Calculated properties

Calculations on Y2Au4Al in R-3m with r²SCAN yield an energy width ΔE of the hyperbolic window of 0.00 eV and an average interband contribution to Im(ε) in the 800–2500 nm range of 40. With r²SCAN, we obtain for Ca3Mg7Ag4 in C2/m an energy width ΔE of the hyperbolic window of 0.00 eV and an average interband contribution to Im(ε) in the 800–2500 nm range of 47.